Within DD-PBE0 on HSE06 geometries, the lithium-nitrogen pair (Li_{Zn}–N_{O}) in IGZO (P2/m) (Ga and Zn ordered in rows, charge -1, spin 1/2, on the O site with 2 Ga and 2 Zn at a mean 2.03 Å, about Cs symmetry, nucleus: O with 2 Ga at 1.85 to 2.09 Å, 1 Zn at 1.95 Å and 1 Li at 1.99 Å, 2.78 Å from the atom with the most spin, mean of 2 alike) is found to have an isotropic hyperfine parameter a for ¹⁷O of -12.5 MHz, an axial component of the ¹⁷O hyperfine tensor, (A∥ − A_iso)/2 of -4.49 MHz, a quadrupolar coupling constant χ of oxygen-17 of -3.17 MHz and a net spin within the atom's Voronoi cell of 0.024 electrons.
The reaction O-H* + Ru(cymene)(chd) → O-Ru(cymene)(chd·H)* (Ru(cymene)(chd) = (1,3-cyclohexadiene)(p-cymene)ruthenium) at a full inhibitor layer of acetic acid (bound by AcOH + OH* → C2H3O2* + H2O; 3.4 per nm²), less one molecule per cell, on amorphous SiO2 with 4.1 OH/nm² (at a gas pressure of 10 Pa, in a 1.45 nm² simulation cell) was studied in transition-state theory on ωB97M-V//r²SCAN+rVV10 (remark: not checked against measurements; an unconfirmed saddle; one patch of a glass that a learned potential made; the product can fall back, so it assumes a further step that takes 1 s; the slab has a lower form; with estimated vibrations), where its log10 of the net rate per site in s⁻¹ at 150 °C, ignoring competing reactions equals -13.2, its log10 of the net rate per site in s⁻¹ at 250 °C, ignoring competing reactions equals -13.8 and its log10 of the net rate per site in s⁻¹ at 350 °C, ignoring competing reactions equals -14.2.